Simulation summary

formula, symmetry, system, method, Na–Sb nearest-neighbour bond length for charge 0 [Å], displacement of Na from the lattice site in charge state 0 [Å], Na–Sb nearest-neighbour bond length for charge -1 [Å], displacement of Na from the lattice site in charge state -1 [Å], Na–Sb nearest-neighbour bond length for charge -2 [Å], displacement of Na from the lattice site in charge state -2 [Å]
tetragonal ordered Ga0.5Al0.5Sb, "P-4m2, No. 115", "point defect Na(Ga), chemically ordered alloy", DD-RSH-CAM, 2.87, 0.48, 2.85, 0.45, 2.80, 0.05